Simulation summary

[DFT (PBEsol)] olivine manganese(III) phosphate (remark: not the ground state): density of states within about 0.4 eV of the Fermi level = 0.072 states/eV per atom, spin polarisation near the Fermi level = 99.97 %, largest spin moment on one atom = 3.308 μB
[DFT (PBEsol)] ZnRh₂Ir(100) (I4̄m2), 5.7 Å thick layer: work function = 5.11 eV
[rVV10] Hf4Te7S (P3m1): volume = 30.6 Å³/atom
[r2SCAN meta-GGA] BaZn2Bi2 (P-3m1), (10-11) surface, 3.6 Å film: surface energy = 0.33 J/m2